Calculations on ZrSc7N8 in Fm-3m with MACE-MPA-0 (machine-learned potential) yield an energy relative to the composition-weighted average of ScN and ZrN in their Fm-3m forms of -32.70 meV/atom, a Voigt-Reuss-Hill Poisson ratio ν_VRH of 0.175, an isotropic aggregate V_P of 9.572 km s⁻¹, a v_t (polycrystal) of 6.005 km s⁻¹ and a Debye temperature (elastic) of 870.5 K.